Computed values

Q: What does r2SCAN+rVV10 give for PCl3 adsorbed on bare CoSi2(111), ending in a Si-Co-Si trilayer (coverage 0.91 per nm², intact) (remark: at best metastable, as a reacted form is lower in r2SCAN+rVV10)?
A: The shortest bond from adsorbate P to surface Co is 2.09 Å and the largest change in P-Cl bond length on adsorption is 0.001 Å.

Q: What does rev-vdW-DF2 give for PF2 adsorbed on the Al/Co termination of CoAl(110)?
A: The shortest bond from adsorbate P to surface Co is 2.11 Å, the shortest bond from adsorbate P to surface Al is 2.71 Å and the F-P bond length within the adsorbate is 1.62 Å.

Task: estimate the rev-vdW-DF2 result for PO adsorbed on Co(0001).
Answer: shortest bond from adsorbate P to surface Co 2.17 Å and O-P bond length within the adsorbate 1.49 Å